{"formula": "an SnS-type monolayer of GeS", "case": "at +2% strain along the zigzag axis with the other axis held, in a form with no polar shift, on the polar form's lattice", "xc": "r2SCAN+rVV10", "remark": "not checked against measurements", "relative energy E_rel with the polar configuration as reference [meV per 4-atom cell]": 841.52}
{"formula": "SnS monolayer (SnS structure type)", "case": "at +2% biaxial strain, in a form with the polar displacement turned along the zigzag axis, on the polar form's lattice", "xc": "DFT-LDA", "remark": "not checked against measurements", "relative energy E_rel with the polar configuration as reference [meV per 4-atom cell]": 3.15}
{"formula": "monolayer SnSe in the SnS structure", "case": "ε_biaxial = +2%, nonpolar geometry using the polar state's lattice vectors", "xc": "r2SCAN+rVV10", "remark": "not checked against measurements", "relative energy E_rel with the polar configuration as reference [meV per 4-atom cell]": 132.00}
{"formula": "an SnS-type monolayer of GeSe", "case": "at -2% biaxial strain, in a form with no polar shift, on the polar form's lattice", "xc": "r2SCAN+rVV10", "remark": "not checked against measurements; the gap closes away from the polar form, so it's sensitive to the k-mesh", "relative energy E_rel with the polar configuration as reference [meV per 4-atom cell]": 450.55}
{"formula": "an SnS-type monolayer of SnTe", "case": "at +2% strain along the armchair axis with the other axis held, in a form with no polar shift, on the polar form's lattice", "xc": "DFT-LDA", "remark": "not checked against measurements", "relative energy E_rel with the polar configuration as reference [meV per 4-atom cell]": 1.02}